rVV10 gives C34H26 [P-1] (at 1.5 GPa) a longest H bond length in the first coordination shell of 1.093 Å and a volumetric strain of -8.509 %.

HSE06+D3 predicts that monoclinic C₂H₁₂B₂N₂ [P2₁/c] (at 6 GPa) has a longest H bond length in the first coordination shell of 1.216 Å and a volumetric strain of -19.04 %.

r2SCAN+D3(BJ) predicts that triclinic C₆H₁₂AgN₂O₈ [P-1] has a longest H bond length in the first coordination shell of 1.093 Å.

HSE06+D3 predicts that orthorhombic C₄H₆O₂ [Fdd2] (at 2 GPa) has a longest H bond length in the first coordination shell of 1.092 Å and a volumetric strain of -9.542 %.